Mn2AlO4 (Imma), +1% biaxial strain in the (001) plane
functional: DFT (PBE)
volume: 11 Å³ per atom

PtPd2NiSi4 (Pm), -1% biaxial strain in the (010) plane
functional: SevenNet-0 (machine-learned potential)
volume: 14 Å³ per atom

Al3InN4 (P63mc), +2% biaxial strain in the (0001) plane
functional: PET-OMat-S (machine-learned potential)
volume: 12 Å³ per atom

Ga3V3N8 (P-6), -2% biaxial strain in the (0001) plane
functional: DFT (PBEsol)
energy relative to the unstrained cell: 8.945 meV/atom
mean in-plane stress, positive in tension: -5.364 GPa